First-principles data

According to mBJ, trigonal Mg3Cd3Se5Te (P3m1) has a hole mass (harmonic mean over directions) of 0.457 m_e.
At the DFT (PBEsol) level, trigonal CsCdTlCl6 (P312) (remark: doubtful) shows a hole mass (harmonic mean over directions) of 7.315 m_e.
According to mBJ, LuSb2O4Cl (P4/mmm) has a hole mass (harmonic mean over directions) of 0.904 m_e.
At the r2SCAN+D4 level, monoclinic Mg2ZnI6 (C2/m) (remark: doubtful) shows a hole mass (harmonic mean over directions) of 0.779 m_e.
According to DFT (PBEsol), trigonal HgMg3S2Te2 (P3m1) has a hole mass (harmonic mean over directions) of 0.228 m_e, a shear modulus (Hill average) of 13.78 GPa, a Young's modulus (Hill average) of 37.40 GPa, an elastic constant C11 of 66.04 GPa and an elastic constant C12 of 37.17 GPa.
At the TASK level, trigonal Sr2ZnAs2 (P3m1) (remark: doubtful: the gap is so narrow that the bands may be inverted) shows a hole mass (harmonic mean over directions) of 0.687 m_e.
According to BEEF-vdW, monoclinic Sc4SSeTe4 (Pm) has a hole mass (harmonic mean over directions) of 0.308 m_e.
According to r2SCAN meta-GGA, tetragonal GeBiO2I (I4mm) (remark: doubtful) has a hole mass (harmonic mean over directions) of 1.030 m_e.
According to r2SCAN meta-GGA, rhombohedral YCd2PO6 (R-3) has a hole mass (harmonic mean over directions) of 3.267 m_e.
At the BEEF-vdW level, monoclinic Cd6Se3STe2 (C2) shows a hole mass (harmonic mean over directions) of 0.147 m_e and an energy of mixing from Cd3Se2Te and Cd3S2Te in the I-4m2 structure of 1.272 meV/atom.
According to GLLB-SC, rhombohedral Ba2PCl (R-3m) (remark: doubtful) has a hole mass (harmonic mean over directions) of 1.787 m_e.
According to r2SCAN meta-GGA, trigonal LiYS2 (P3m1) has a hole mass (harmonic mean over directions) of 0.629 m_e.